Simulation summary

formula  symmetry  case  method  remark  ΔE_sub [eV]
Sn₄FeMn  I422, #97  substitutional Cr on the Mn site, substituted fraction x = 1/4  r2SCAN+rVV10  -  0.44
Mg2AgGa8  Cmmm  Ge substituting for Ga (site 3 of 3), 1 in 24  GGA-PBEsol  -  0.24
Pb₂In₂KCs  P4mm, #99  substitutional Ca on the K site, substituted fraction x = 1/4  GGA-PBEsol  doubtful  -0.35
Rh₄ScLa₂Si₃  C222, #21  substitutional Cu on the Rh site (site 2 of 3), substituted fraction x = 1/12  HSE  doubtful: it includes the strain energy of another functional's geometry  2.26